First-principles data

formula  case  method  remark  common logarithm of the transition-state theory (TST) rate per bond per second in 1 molar etchant at 80 °C
the aqueous cleavage of the Si-N bond of SiH(OH)2-NHSiH3 (a cluster model of silicon nitride) by F⁻  3 further explicit waters, etchant at 1 mol/L, associative path  DLPNO-CCSD(T)/CBS//B3LYP-D4 plus ωB97M-V/SMD solvation  this method missed its lab check; the change with temperature is unreliable; ωB97M-V's Si-N barriers are far below those from measured etch rates  0.9
aqueous cleavage of the Ti-N bond of Ti(NH2)3-NHTi(NH2)3 (a cluster model of a nitrogen-rich nitride of Ti) by HF  3 extra explicit H2O, [etchant] = 1 M, incoming ligand coordinates to the metal first  ωB97M-V/C-PCM//B3LYP-D4  this method missed its lab check; the change with temperature is unreliable; the metal has fewer neighbors than in many solids, so may react far more easily than its film; the metal may hold too few waters; ωB97M-V's barriers on metals are below measured ones; forms with a further bridge, which can be much lower, were left out  8.5